At the PBEsol level, moganite (SiO$_2$) (#15) shows an a-axis lattice constant of 13.90 Å, a b-axis length of 4.929 Å, a lattice parameter c of 8.795 Å and a β (conventional cell) of 128.9 °.
At the PBE level, Pb$_3$Si$_2$GeC$_6$ (#157) shows a formation energy of 0.9 eV per atom.
At the PBE level, mercury at the indium position ($\mathrm{Hg_{In}}$) in Mo$_6$InAs (#200) (1 in 4) shows a density of electronic states g(E) within roughly 0.4 eV on either side of the Fermi level of 0.524 states/eV per atom.
According to PBEsol, the (100) surface of Ir3Rh (I4/mmm) (3.8 Å film) has an average nearest-neighbor distance of 2.572 Å, a slab thickness between the outermost nuclei of 2.034 Å and a minimum atomic pair distance r$_{min}$ of 2.567 Å.